{"compound": "Hf2MnAu", "space_group": "P4/mmm", "method": "PET-OMat-S (machine-learned potential)", "Voigt–Reuss–Hill shear modulus [GPa]": 46.87, "Hill-averaged Young's modulus [GPa]": 126.7, "C11 [GPa]": 226.3, "C12 [GPa]": 81.37, "C13 [GPa]": 117.6, "C33 [GPa]": 189.5}
{"compound": "La3Ag", "space_group": "P4/mmm", "method": "PET-OMat-S (machine-learned potential)", "Voigt–Reuss–Hill shear modulus [GPa]": 15.30, "Hill-averaged Young's modulus [GPa]": 38.84, "C11 [GPa]": 49.01, "C12 [GPa]": 17.61, "C13 [GPa]": 23.74, "C33 [GPa]": 29.70}
{"compound": "W3RuN4", "space_group": "P3m1", "method": "PET-OMat-S (machine-learned potential)", "Voigt–Reuss–Hill shear modulus [GPa]": 68.72, "Hill-averaged Young's modulus [GPa]": 189.7, "C11 [GPa]": 322.6, "C12 [GPa]": 181.5, "C13 [GPa]": 222.8, "C33 [GPa]": 609.9}
{"compound": "NbRh2", "space_group": "Cmmm", "method": "PET-OMat-S (machine-learned potential)", "Voigt–Reuss–Hill shear modulus [GPa]": 107.6, "Hill-averaged Young's modulus [GPa]": 279.5, "Poisson's ratio from the Hill-averaged bulk and shear moduli": 0.299, "isotropic aggregate VP [km/s]": 5.888, "transverse elastic wave velocity in the polycrystal [km/s]": 3.155, "elastic-constant Debye temperature TD [K]": 422.6}
{"compound": "ScRu3B2", "space_group": "P6/mmm", "method": "PET-OMat-S (machine-learned potential)", "Voigt–Reuss–Hill shear modulus [GPa]": 83.25, "Hill-averaged Young's modulus [GPa]": 222.9, "C11 [GPa]": 308.5, "C12 [GPa]": 211.5, "C13 [GPa]": 154.4, "C33 [GPa]": 417.6}
{"compound": "LaNi2PO", "space_group": "Cmcm", "method": "PET-MAD-S 1.6 (machine-learned potential)", "Voigt–Reuss–Hill shear modulus [GPa]": 68.68, "Hill-averaged Young's modulus [GPa]": 176.2, "Poisson's ratio from the Hill-averaged bulk and shear moduli": 0.283, "isotropic aggregate VP [km/s]": 5.538, "transverse elastic wave velocity in the polycrystal [km/s]": 3.049, "elastic-constant Debye temperature TD [K]": 423.5}
{"compound": "SrBi2ZrO6", "space_group": "R3", "method": "DFT (PBEsol)", "Voigt–Reuss–Hill shear modulus [GPa]": 18.97, "Hill-averaged Young's modulus [GPa]": 53.11, "C11 [GPa]": 145.7, "C12 [GPa]": 119.8, "C13 [GPa]": 55.04}
{"compound": "Nb2BP", "space_group": "P6_3/mmc", "method": "PET-OMAD-S (machine-learned potential)", "Voigt–Reuss–Hill shear modulus [GPa]": 128.8, "Hill-averaged Young's modulus [GPa]": 317.6, "C11 [GPa]": 315.5, "C12 [GPa]": 114.0, "C13 [GPa]": 139.4, "C33 [GPa]": 375.1}